Simulation summary

At the HSE06 level, double perovskite Ca₂CoTeO₆(010) (11.2 Å slab) shows an electron affinity of 3.85 eV.
At the LDA level, CsRbO (space group R3m) (remark: doubtful) shows a hole mass (harmonic mean over directions) of 5.310 m_e.
According to SCAN+rVV10, Sc₂Te₃(101̄1) (space group No. 167) (8.9 Å slab) has an ionization potential of 5.56 eV.
At the r2SCAN level, RbCaCl₃(101) (space group No. 127) (4.4 Å slab) shows an ionization potential of 7.19 eV.
According to r2SCAN, CdHg4Se5 (space group I-4) has a lattice constant a of 9.775 Å, a lattice constant c of 6.182 Å, a density of 7.364 g/cm³, a mean distance to the nearest neighbour of 2.670 Å and a mean distance from Se to its 4 nearest neighbours of 2.677 Å.
According to r2SCAN, substitutional Cr on the Al site in γ-TiAl (substitution level 1/16) has a lattice constant a of 2.822 Å, a lattice constant c of 3.998 Å, a mean distance from the doped site to its 12 nearest neighbours of 2.750 Å and a change in volume per atom of -0.796 %.
According to PET-OMat-S (machine-learned potential), substitutional Ir on the In site (site 2 of 2) in rhombohedral InSe (substitution level 1/14) (remark: doubtful: it includes the strain energy of another functional's geometry) has a substitution energy of 2.70 eV.
According to rVV10, a freestanding sheet of In₂PbF₄ (space group No. 139) (4-layer) has an electron affinity of 3.55 eV.